Calculated properties

[transition-state theory with Eckart tunneling on PBE0-D3(BJ)//ωB97X-D3(BJ)] the gas-phase abstraction Ru(EtCp)2 + CH3 → Ru(cyclo[C(CHCH3)CHCHCHCH])(EtCp) + CH4 (remark: not checked against measurements): decadic logarithm of the reaction rate constant in cm³ per molecule per second at 100 °C in the high-pressure limit = -16.4, decadic logarithm of the reaction rate constant in cm³ per molecule per second at 200 °C in the high-pressure limit = -15.7, decadic logarithm of the reaction rate constant in cm³ per molecule per second at 300 °C in the high-pressure limit = -15.3, decadic logarithm of the reaction rate constant in cm³ per molecule per second at 400 °C in the high-pressure limit = -14.9
[transition-state theory with Eckart tunneling on r²SCAN-D4//ωB97X-D3(BJ)] gas-phase reaction MoO2Br2 + C6H5OH → MoO(OC6H5)(OH)Br2, second reactant: a molecular model of a phenolic hydroxyl; surface modeled: an oxidised carbon mask, or a resist (remark: not checked against measurements): decadic logarithm of the reaction rate constant in cm³ per molecule per second at 100 °C in the high-pressure limit = -22.9, decadic logarithm of the reaction rate constant in cm³ per molecule per second at 200 °C in the high-pressure limit = -21.5, decadic logarithm of the reaction rate constant in cm³ per molecule per second at 300 °C in the high-pressure limit = -20.5, decadic logarithm of the reaction rate constant in cm³ per molecule per second at 400 °C in the high-pressure limit = -19.8
[transition-state theory with Eckart tunneling on PW6B95-D3(BJ)//ωB97X-D3(BJ)] the gas-phase ligand exchange Al(CH3)2Cl + SiH2Cl2 → AlH(CH3)Cl + SiHCl2CH3 (remark: not checked against measurements): decadic logarithm of the reaction rate constant in cm³ per molecule per second at 100 °C in the high-pressure limit = -26.1, decadic logarithm of the reaction rate constant in cm³ per molecule per second at 200 °C in the high-pressure limit = -23.9, decadic logarithm of the reaction rate constant in cm³ per molecule per second at 300 °C in the high-pressure limit = -22.5, decadic logarithm of the reaction rate constant in cm³ per molecule per second at 400 °C in the high-pressure limit = -21.4
[transition-state theory with Eckart tunneling on r²SCAN-D4//ωB97X-D3(BJ)] the gas-phase reaction Hf(N(CH3)2)4 + cyclo[NHSiH2NHSiH2] → Hf(NHSiH2NHSiH2N(CH3)2)(N(CH3)2)3, second reactant: a molecular model of a silazane ring of two Si; surface modeled: silicon nitride (remark: not checked against measurements; a structure keeps a stray imaginary mode; overstated, as the saddle lies below the reactants): decadic logarithm of the reaction rate constant in cm³ per molecule per second at 100 °C in the high-pressure limit = -9.6, decadic logarithm of the reaction rate constant in cm³ per molecule per second at 200 °C in the high-pressure limit = -10.1, decadic logarithm of the reaction rate constant in cm³ per molecule per second at 300 °C in the high-pressure limit = -11.1, decadic logarithm of the reaction rate constant in cm³ per molecule per second at 400 °C in the high-pressure limit = -11.9
[transition-state theory with Eckart tunneling on r²SCAN-D4//ωB97X-D3(BJ)] gas-phase reaction Hf(CH3)2Cp2 + cyclo[CH2SiH2CH2SiH2] → Hf(CH2SiH2CH2SiH2CH3)(CH3)Cp2, second reactant: a molecular model of a carbosilane ring of two Si; surface modeled: a low-k organosilicate (remark: not checked against measurements; another of the model's groups binds in the highest saddle, which may lie too low): decadic logarithm of the reaction rate constant in cm³ per molecule per second at 100 °C in the high-pressure limit = -39.9, decadic logarithm of the reaction rate constant in cm³ per molecule per second at 200 °C in the high-pressure limit = -35.2, decadic logarithm of the reaction rate constant in cm³ per molecule per second at 300 °C in the high-pressure limit = -32.0, decadic logarithm of the reaction rate constant in cm³ per molecule per second at 400 °C in the high-pressure limit = -29.8
[transition-state theory with Eckart tunneling on r²SCAN-D4//ωB97X-D3(BJ)] vapor-phase conversion of AlF3 and CH3 into AlF2 and CH3F by an abstraction mechanism: decadic logarithm of the reaction rate constant in cm³ per molecule per second at 100 °C in the high-pressure limit = -37.3, decadic logarithm of the reaction rate constant in cm³ per molecule per second at 200 °C in the high-pressure limit = -32.0, decadic logarithm of the reaction rate constant in cm³ per molecule per second at 300 °C in the high-pressure limit = -28.5, decadic logarithm of the reaction rate constant in cm³ per molecule per second at 400 °C in the high-pressure limit = -26.0
[transition-state theory with Eckart tunneling on CCSD(T)//ωB97X-D3(BJ)] the gas-phase protolysis RuOF4 + N2H4 → RuO(NH2NH)F3 + HF (remark: the same calculation in ωB97M-V missed its lab check on rates; in ωB97M-V at 300 °C it's limited by collisions, so only an upper bound; overstated, as the saddle lies below the reactants; its basis overbinds saddles with such heavy atoms, so the barrier is probably too low): decadic logarithm of the reaction rate constant in cm³ per molecule per second at 100 °C in the high-pressure limit = -9.4, decadic logarithm of the reaction rate constant in cm³ per molecule per second at 200 °C in the high-pressure limit = -9.3, decadic logarithm of the reaction rate constant in cm³ per molecule per second at 300 °C in the high-pressure limit = -9.3, decadic logarithm of the reaction rate constant in cm³ per molecule per second at 400 °C in the high-pressure limit = -9.3
[transition-state theory with Eckart tunneling on CCSD(T)//ωB97X-D3(BJ)] vapor-phase conversion of TaF5 and CH3 into TaF4 and CH3F by an abstraction mechanism (remark: not checked against measurements; strong spin-orbit coupling is left out; its basis overbinds saddles with such heavy atoms, so the barrier is probably too low): decadic logarithm of the reaction rate constant in cm³ per molecule per second at 100 °C in the high-pressure limit = -35.6, decadic logarithm of the reaction rate constant in cm³ per molecule per second at 200 °C in the high-pressure limit = -30.7, decadic logarithm of the reaction rate constant in cm³ per molecule per second at 300 °C in the high-pressure limit = -27.4, decadic logarithm of the reaction rate constant in cm³ per molecule per second at 400 °C in the high-pressure limit = -25.1
[transition-state theory with Eckart tunneling on PW6B95-D3(BJ)//ωB97X-D3(BJ)] the gas-phase protolysis IrCp(CO)2 + HI → IrI(CO)2 + CpH (remark: the same calculation in ωB97M-V missed its lab check on rates): decadic logarithm of the reaction rate constant in cm³ per molecule per second at 100 °C in the high-pressure limit = -28.2, decadic logarithm of the reaction rate constant in cm³ per molecule per second at 200 °C in the high-pressure limit = -25.2, decadic logarithm of the reaction rate constant in cm³ per molecule per second at 300 °C in the high-pressure limit = -23.2, decadic logarithm of the reaction rate constant in cm³ per molecule per second at 400 °C in the high-pressure limit = -21.7
[transition-state theory with Eckart tunneling on PBE0-D3(BJ)//ωB97X-D3(BJ)] protonolysis reaction WCl6 + (CH3)2NNH2 → W(CH3N(CH3)NH)Cl5 + HCl in the gas phase (remark: the same calculation in ωB97M-V missed its lab check on rates): decadic logarithm of the reaction rate constant in cm³ per molecule per second at 100 °C in the high-pressure limit = -25.0, decadic logarithm of the reaction rate constant in cm³ per molecule per second at 200 °C in the high-pressure limit = -23.0, decadic logarithm of the reaction rate constant in cm³ per molecule per second at 300 °C in the high-pressure limit = -21.7, decadic logarithm of the reaction rate constant in cm³ per molecule per second at 400 °C in the high-pressure limit = -20.7
[transition-state theory with Eckart tunneling on PW6B95-D3(BJ)//ωB97X-D3(BJ)] gas-phase proton-transfer reaction SiH2Cl2 + HCl → SiHCl3 + H2 (remark: the same calculation in ωB97M-V missed its lab check on rates): decadic logarithm of the reaction rate constant in cm³ per molecule per second at 100 °C in the high-pressure limit = -33.4, decadic logarithm of the reaction rate constant in cm³ per molecule per second at 200 °C in the high-pressure limit = -29.0, decadic logarithm of the reaction rate constant in cm³ per molecule per second at 300 °C in the high-pressure limit = -26.1, decadic logarithm of the reaction rate constant in cm³ per molecule per second at 400 °C in the high-pressure limit = -24.1
[transition-state theory with Eckart tunneling on PW6B95-D3(BJ)//ωB97X-D3(BJ)] gas-phase reaction MoOCl4 + Si(OH)(OSiH3)3 → MoO(OH)Cl3 + SiCl(OSiH3)3, second reactant: a molecular model of a lone silanol; surface modeled: silica (remark: not checked against measurements): decadic logarithm of the reaction rate constant in cm³ per molecule per second at 100 °C in the high-pressure limit = -24.7, decadic logarithm of the reaction rate constant in cm³ per molecule per second at 200 °C in the high-pressure limit = -23.2, decadic logarithm of the reaction rate constant in cm³ per molecule per second at 300 °C in the high-pressure limit = -22.1, decadic logarithm of the reaction rate constant in cm³ per molecule per second at 400 °C in the high-pressure limit = -21.3
[transition-state theory with Eckart tunneling on r²SCAN-D4//ωB97X-D3(BJ)] gas-phase reaction MoF6 + cyclo[NHSiH2NHSiH2] → Mo(cyclo[NSiH2NHSiH2])F5 + HF, second reactant: a molecular model of a silazane ring of two Si; surface modeled: silicon nitride (remark: not checked against measurements; a structure keeps a stray imaginary mode): decadic logarithm of the reaction rate constant in cm³ per molecule per second at 100 °C in the high-pressure limit = -22.8, decadic logarithm of the reaction rate constant in cm³ per molecule per second at 200 °C in the high-pressure limit = -21.1, decadic logarithm of the reaction rate constant in cm³ per molecule per second at 300 °C in the high-pressure limit = -20.0, decadic logarithm of the reaction rate constant in cm³ per molecule per second at 400 °C in the high-pressure limit = -19.2
[transition-state theory with Eckart tunneling on r²SCAN-D4//ωB97X-D3(BJ)] protonolysis reaction TaF5 + (CH3)2NNH2 → Ta(CH3N(CH3)NH)F4 + HF in the gas phase (remark: the same calculation in ωB97M-V missed its lab check on rates; the pair may be trapped as a complex): decadic logarithm of the reaction rate constant in cm³ per molecule per second at 100 °C in the high-pressure limit = -14.7, decadic logarithm of the reaction rate constant in cm³ per molecule per second at 200 °C in the high-pressure limit = -14.8, decadic logarithm of the reaction rate constant in cm³ per molecule per second at 300 °C in the high-pressure limit = -14.8, decadic logarithm of the reaction rate constant in cm³ per molecule per second at 400 °C in the high-pressure limit = -14.8
[transition-state theory with Eckart tunneling on PW6B95-D3(BJ)//ωB97X-D3(BJ)] gas-phase ligand exchange Ir(EtCp)(chd) + AlH3 → IrH(chd) + AlH2(EtCp), chd: 1,3-cyclohexadiene (remark: not checked against measurements; in ωB97M-V at 300 °C it's limited by the products' separation, so only an upper bound): decadic logarithm of the reaction rate constant in cm³ per molecule per second at 100 °C in the high-pressure limit = -28.0, decadic logarithm of the reaction rate constant in cm³ per molecule per second at 200 °C in the high-pressure limit = -23.4, decadic logarithm of the reaction rate constant in cm³ per molecule per second at 300 °C in the high-pressure limit = -20.4, decadic logarithm of the reaction rate constant in cm³ per molecule per second at 400 °C in the high-pressure limit = -18.3
[transition-state theory with Eckart tunneling on r²SCAN-D4//ωB97X-D3(BJ)] silylation channel of the gas-phase MoO2Cl2 + SiH4 reaction leading to MoO2(SiH3)Cl + HCl (remark: not checked against measurements): decadic logarithm of the reaction rate constant in cm³ per molecule per second at 100 °C in the high-pressure limit = -34.6, decadic logarithm of the reaction rate constant in cm³ per molecule per second at 200 °C in the high-pressure limit = -29.9, decadic logarithm of the reaction rate constant in cm³ per molecule per second at 300 °C in the high-pressure limit = -26.8, decadic logarithm of the reaction rate constant in cm³ per molecule per second at 400 °C in the high-pressure limit = -24.6
[transition-state theory with Eckart tunneling on CCSD(T)//ωB97X-D3(BJ)] gas-phase ligand-exchange reaction Sn(CH3)4 + AlH3 → SnH(CH3)3 + AlH2(CH3) (remark: not checked against measurements; its basis overbinds saddles with such heavy atoms, so the barrier is probably too low): decadic logarithm of the reaction rate constant in cm³ per molecule per second at 100 °C in the high-pressure limit = -17.5, decadic logarithm of the reaction rate constant in cm³ per molecule per second at 200 °C in the high-pressure limit = -16.6, decadic logarithm of the reaction rate constant in cm³ per molecule per second at 300 °C in the high-pressure limit = -16.0, decadic logarithm of the reaction rate constant in cm³ per molecule per second at 400 °C in the high-pressure limit = -15.5
[transition-state theory with Eckart tunneling on CCSD(T)//ωB97X-D3(BJ)] gas-phase proton-transfer reaction NbI5 + HCl → NbClI4 + HI (remark: the same calculation in ωB97M-V missed its lab check on rates; its basis overbinds saddles with such heavy atoms, so the barrier is probably too low): decadic logarithm of the reaction rate constant in cm³ per molecule per second at 100 °C in the high-pressure limit = -16.9, decadic logarithm of the reaction rate constant in cm³ per molecule per second at 200 °C in the high-pressure limit = -16.2, decadic logarithm of the reaction rate constant in cm³ per molecule per second at 300 °C in the high-pressure limit = -15.6, decadic logarithm of the reaction rate constant in cm³ per molecule per second at 400 °C in the high-pressure limit = -15.2
[transition-state theory with Eckart tunneling on ωB97M-V//ωB97X-D3(BJ)] gas-phase protolysis Ni(CH2CHCH2)Cp + CH3OH → Ni(CH3O)Cp + CH3CHCH2 (remark: this method missed its lab check on rates; needs a change of spin, so may be far slower): log10 k (k in cm³ molecule⁻¹ s⁻¹, 100 °C, triplet path, high-pressure limit) = -21.2, log10 k (k in cm³ molecule⁻¹ s⁻¹, 200 °C, triplet path, high-pressure limit) = -19.6, log10 k (k in cm³ molecule⁻¹ s⁻¹, 300 °C, triplet path, high-pressure limit) = -18.5, log10 k (k in cm³ molecule⁻¹ s⁻¹, 400 °C, triplet path, high-pressure limit) = -17.6
[transition-state theory with Eckart tunneling on ωB97M-V//ωB97X-D3(BJ)] the gas-phase abstraction WOCl4 + CH3 → WOCl3 + CH3Cl (remark: not checked against measurements; strong spin-orbit coupling is left out): decadic logarithm of the reaction rate constant in cm³ per molecule per second at 100 °C in the high-pressure limit = -14.4, decadic logarithm of the reaction rate constant in cm³ per molecule per second at 200 °C in the high-pressure limit = -13.9, decadic logarithm of the reaction rate constant in cm³ per molecule per second at 300 °C in the high-pressure limit = -13.6, decadic logarithm of the reaction rate constant in cm³ per molecule per second at 400 °C in the high-pressure limit = -13.3
[transition-state theory with Eckart tunneling on PBE0-D3(BJ)//ωB97X-D3(BJ)] gas-phase ligand exchange Si(CH3)3(N(CH3)2) + BH3 → SiH(CH3)3 + BH2N(CH3)2 (remark: not checked against measurements; overstated, as the saddle lies below the reactants): decadic logarithm of the reaction rate constant in cm³ per molecule per second at 100 °C in the high-pressure limit = -9.3, decadic logarithm of the reaction rate constant in cm³ per molecule per second at 200 °C in the high-pressure limit = -9.9, decadic logarithm of the reaction rate constant in cm³ per molecule per second at 300 °C in the high-pressure limit = -10.6, decadic logarithm of the reaction rate constant in cm³ per molecule per second at 400 °C in the high-pressure limit = -11.1
[transition-state theory with Eckart tunneling on CCSD(T)//ωB97X-D3(BJ)] vapor-phase abstraction reaction of SiH2I2 with chlorine atoms producing SiHI2 and HCl (remark: this method's rates of abstraction were about tenfold off measurements; a lower saddle may exist; overstated, as the saddle lies below the reactants; its basis overbinds saddles with such heavy atoms, so the barrier is probably too low): decadic logarithm of the reaction rate constant in cm³ per molecule per second at 100 °C in the high-pressure limit = -11.5, decadic logarithm of the reaction rate constant in cm³ per molecule per second at 200 °C in the high-pressure limit = -11.5, decadic logarithm of the reaction rate constant in cm³ per molecule per second at 300 °C in the high-pressure limit = -11.5, decadic logarithm of the reaction rate constant in cm³ per molecule per second at 400 °C in the high-pressure limit = -11.4
[transition-state theory with Eckart tunneling on CCSD(T)//ωB97X-D3(BJ)] silylation channel of the gas-phase Al(CH3)3 + SiHCl3 reaction leading to Al(SiCl3)(CH3)2 + CH4 (remark: not checked against measurements): decadic logarithm of the reaction rate constant in cm³ per molecule per second at 100 °C in the high-pressure limit = -31.9, decadic logarithm of the reaction rate constant in cm³ per molecule per second at 200 °C in the high-pressure limit = -28.3, decadic logarithm of the reaction rate constant in cm³ per molecule per second at 300 °C in the high-pressure limit = -25.9, decadic logarithm of the reaction rate constant in cm³ per molecule per second at 400 °C in the high-pressure limit = -24.2
[transition-state theory with Eckart tunneling on r²SCAN-D4//ωB97X-D3(BJ)] silylation channel of the gas-phase HfCl4 + Si2H6 reaction leading to Hf(SiH3)Cl3 + SiH3Cl (remark: not checked against measurements): decadic logarithm of the reaction rate constant in cm³ per molecule per second at 100 °C in the high-pressure limit = -35.9, decadic logarithm of the reaction rate constant in cm³ per molecule per second at 200 °C in the high-pressure limit = -31.3, decadic logarithm of the reaction rate constant in cm³ per molecule per second at 300 °C in the high-pressure limit = -28.3, decadic logarithm of the reaction rate constant in cm³ per molecule per second at 400 °C in the high-pressure limit = -26.2
[transition-state theory with Eckart tunneling on CCSD(T)//ωB97X-D3(BJ)] silylation channel of the gas-phase InCl3 + SiHCl3 reaction leading to In(SiCl3)Cl2 + HCl (remark: not checked against measurements; its basis overbinds saddles with such heavy atoms, so the barrier is probably too low): decadic logarithm of the reaction rate constant in cm³ per molecule per second at 100 °C in the high-pressure limit = -35.4, decadic logarithm of the reaction rate constant in cm³ per molecule per second at 200 °C in the high-pressure limit = -31.1, decadic logarithm of the reaction rate constant in cm³ per molecule per second at 300 °C in the high-pressure limit = -28.2, decadic logarithm of the reaction rate constant in cm³ per molecule per second at 400 °C in the high-pressure limit = -26.2
[transition-state theory with Eckart tunneling on ωB97M-V//ωB97X-D3(BJ)] the gas-phase reaction Ru(C2H5)Cp(CO)2 + SiH(NH2)3 → RuH(C2H5)(CO)2 + Si(NH2)3(cyclo[CHCHCHCHCH]), second reactant: a molecular model of a hydride on nitride; surface modeled: silicon nitride (remark: not checked against measurements; another of the model's groups binds in the highest saddle, which may lie too low): decadic logarithm of the reaction rate constant in cm³ per molecule per second at 100 °C in the high-pressure limit = -39.2, decadic logarithm of the reaction rate constant in cm³ per molecule per second at 200 °C in the high-pressure limit = -34.5, decadic logarithm of the reaction rate constant in cm³ per molecule per second at 300 °C in the high-pressure limit = -31.4, decadic logarithm of the reaction rate constant in cm³ per molecule per second at 400 °C in the high-pressure limit = -29.2